Simulation summary

[r2SCAN, averaged at 300 K, over all directions] pyrochlore Pr2Sn2O7: direction-averaged hole mass = 2.01 m₀
[r2SCAN+rVV10, averaged at 300 K] Sr2OI2 (space group #72): direction-averaged hole mass = 1.41 m₀
[r2SCAN, averaged at 300 K, over all directions] zinc-blende GeSi (space group F-43m): direction-averaged hole mass = 0.26 m₀
[r2SCAN+rVV10, averaged at 300 K] 2H-CdI2: direction-averaged hole mass = 0.91 m₀
[r2SCAN+rVV10, averaged at 300 K] ordered Mg0.25Hg0.75S (space group #215): direction-averaged hole mass = 0.93 m₀
[r2SCAN+rVV10, averaged at 300 K] Sr4As2O (space group I4/mmm): direction-averaged hole mass = 1.00 m₀
[r2SCAN, averaged at 300 K, over all directions] Rb2KAlF6 (space group Fm-3m): direction-averaged hole mass = 11.09 m₀
[r2SCAN+rVV10, without spin-orbit coupling, averaged at 300 K, over all directions] Bi2TiO5 (space group #36): direction-averaged hole mass = 1.81 m₀
[r2SCAN+rVV10, averaged at 300 K] KSnO2 (space group #14): direction-averaged hole mass = 3.14 m₀
[r2SCAN, averaged at 300 K, over all directions] BaSi4O9 (space group #188): direction-averaged hole mass = 2.56 m₀
[r2SCAN, averaged at 300 K, over all directions] Mg2GeSiN4 (space group #7): direction-averaged hole mass = 2.04 m₀
[r2SCAN+rVV10, averaged at 300 K] Bi2Sn3Te6 (space group #166): direction-averaged hole mass = 0.33 m₀
[r2SCAN, averaged at 300 K, over all directions] Lu2O3 (space group Ia-3): direction-averaged hole mass = 3.72 m₀
[r2SCAN, averaged at 300 K, over all directions] Sr2Sn3O8 (space group #186): direction-averaged hole mass = 8.33 m₀
[r2SCAN+rVV10, averaged at 300 K] Li2ZnSiSe4 (space group #121): direction-averaged hole mass = 1.18 m₀
[r2SCAN, averaged at 300 K, over all directions] Ca2BeN2 (space group I4/mmm): direction-averaged hole mass = 1.12 m₀